We ran r2SCAN+D3(BJ) on a zinc-for-indium substitution (Zn_In) (site 1 of 4) in In4Ga4Se7Te (P1) (1 of 8 replaced) and found that its substitution energy is 0.70 eV.
We ran r²SCAN on an arsenic-for-molybdenum substitution (As_Mo) in A15 Mo3Al (Pm-3n) (1 of 24 replaced) and found that its substitution energy is 1.89 eV.
When Co substituting for Zr in BaZrO3 (I4/mcm) (1 in 6) is calculated with r2SCAN+rVV10 (remark: doubtful: it includes the strain energy of another functional's geometry), the substitution energy is 9.35 eV.
We ran r²SCAN on Cr substituting for W (site 4 of 4) in W2SSe3 (P3m1) (1 in 12) (remark: doubtful: it includes the strain energy of another functional's geometry) and found that its substitution energy is 0.67 eV.
When a lead-for-germanium substitution (Pb_Ge) (site 1 of 2) in Y8Ge5Te (I-4) (1 of 10 replaced) is calculated with GGA-PBEsol, the substitution energy is 0.89 eV.
We ran r²SCAN on a barium-for-rubidium substitution (Ba_Rb) in RbNa2Au3Bi2 (R-3m) (1 of 4 replaced) and found that its substitution energy is -0.82 eV.
We ran optB86b-vdW on a lead-for-tin substitution (Pb_Sn) in CaLaPt4Sn2 (P-6m2) (1 of 8 replaced) (remark: doubtful: it includes the strain energy of another functional's geometry) and found that its substitution energy is 0.84 eV.
We ran GGA-PBEsol on Cr substituting for Fe in D019 Fe3Sn (P63/mmc) (1 in 18) and found that its substitution energy is 0.48 eV.
We ran optPBE-vdW on As substituting for S in CuHfNS (R-3m) (1 in 8) and found that its substitution energy is 1.84 eV.
When a manganese-for-copper substitution (Mn_Cu) in stannite Cu2HgGeS4 (1 of 8 replaced) is calculated with HSE (remark: doubtful: it includes the strain energy of another functional's geometry), the substitution energy is -0.07 eV.
We ran MS0 on an antimony-for-silicon substitution (Sb_Si) (9-fold site) in La5Si3O (Fmmm) (1 of 12 replaced) (remark: doubtful: it includes the strain energy of another functional's geometry) and found that its substitution energy is -1.01 eV.
We ran GGA-PBEsol on an antimony-for-bismuth substitution (Sb_Bi) in RbMgBi (P4/nmm) (1 of 8 replaced) and found that its substitution energy is -0.27 eV.